Simulation summary

Within scalar-relativistic Hartree-Fock, an isolated pair of neutral Ta and Pb atoms (lowest electronic state found, relative to the separate atoms) (remark: not checked against measurements; lacks spin-orbit coupling, which matters here) is found to have an interaction energy (2 Å apart) of 6.469 eV, an interaction energy (2.2 Å apart) of 2.414 eV and an interaction energy (2.4 Å apart) of 0.295 eV.
a free pair of neutral lutetium and tantalum atoms (pair energy minus the sum of the isolated-atom energies, lowest state found) was studied in scalar-relativistic Hartree-Fock (remark: not checked against measurements; lacks spin-orbit coupling, which matters here), where its interaction energy (1.1 Å apart) equals 159.8 eV, its interaction energy (1.2 Å apart) equals 101.2 eV, its interaction energy (1.3 Å apart) equals 65.69 eV, its interaction energy (1.4 Å apart) equals 42.84 eV, its interaction energy (1.5 Å apart) equals 27.89 eV and its interaction energy (1.6 Å apart) equals 18.31 eV.
Within scalar-relativistic CCSD(T), a free pair of neutral lutetium and mercury atoms (pair energy minus the sum of the isolated-atom energies, lowest state found) (remark: not checked against measurements) is found to have an interaction energy (1.5 Å apart) of 37.04 eV, an interaction energy (1.6 Å apart) of 25.30 eV, an interaction energy (1.8 Å apart) of 11.77 eV, an interaction energy (2 Å apart) of 5.373 eV, an interaction energy (2.2 Å apart) of 2.255 eV and an interaction energy (2.4 Å apart) of 0.746 eV.
Within scalar-relativistic CCSD(T), a free pair of neutral osmium and mercury atoms (pair energy minus the sum of the isolated-atom energies, lowest state found) (remark: not checked against measurements; lacks spin-orbit coupling, which matters here; less sure, as one determinant describes the pair poorly) is found to have an interaction energy (2 Å apart) of 5.077 eV, an interaction energy (2.4 Å apart) of 0.613 eV and an interaction energy (2.6 Å apart) of 0.159 eV.